Computed values

r2SCAN+rVV10 gives In3PbTl3I8 in R-3m, no. 166 a n(Tl 6s) per atom summed over filled states of 2.0, a thallium 6s band centre (filled states only, valence band top at zero) of -4.79 eV, a n(Tl 6p) per atom summed over filled states of 1.0, a n(Pb 6s) per atom summed over filled states of 2.0, a lead 6s band centre (filled states only, valence band top at zero) of -7.90 eV and a n(Pb 6p) per atom summed over filled states of 1.5.